Calculated properties

ordered Mg<sub>0.4</sub>Zn<sub>0.6</sub>S<sub>0.8</sub>Te<sub>0.2</sub> (R3m, no. 160), (11-20) face, 7.9 Å film
functional: HSE06
ionization potential (IP): 6.2 eV

Hf<sub>2</sub>CoNi<sub>6</sub>, thin film exposing the (001) face, about 12 Å thick (on the ordered crystal's own axes), with Pt for the outermost Ni
functional: PBEsol
nearest-neighbor distance averaged over all atoms: 2.482 Å
vertical distance between the top and bottom atoms: 10.41 Å
nearest-neighbour separation between a substitutional atom and the host film: 2.589 Å

ordered Hf<sub>0.4</sub>Zr<sub>0.6</sub>Se<sub>1.4</sub>Te<sub>0.6</sub> (P1, no. 1)
functional: rev-vdW-DF2
density of states within about 0.4 eV of the Fermi energy: 0.203 states/eV per atom

As9SeS5 (Cm)
functional: vdW-DF-C09
remark: doubtful: it includes the strain energy of another functional's geometry
E<sub>form</sub>: -0.2 eV atom⁻¹

perovskite YVO<sub>3</sub> (Pnma, no. 62), Br<sub>O</sub> defect (4-fold site), 1 in 24
functional: r2SCAN
total spin magnetic moment of the cell: 17 Bohr magnetons
maximum site-projected spin moment: 1.762 Bohr magnetons

Ba<sub>2</sub>Sr<sub>2</sub>N<sub>2</sub>FBr (P2/m, no. 10)
functional: SevenNet-0+D3(BJ) (machine-learned potential)
V/N: 24 Å3/atom

La<sub>2</sub>Pd<sub>6</sub>P (R-3m, no. 166), (0001) face, 17.0 Å film
functional: PBEsol
surface energy γ: 1.1 J m⁻²

HgIn<sub>2</sub>PbBr<sub>4</sub> (C2/m, no. 12)
functional: SevenNet-l3i5 (machine-learned potential)
remark: doubtful: it relaxed to a cell whose proportions differ from the given one's by over 8%
E<sub>form</sub>: -0.7 eV atom⁻¹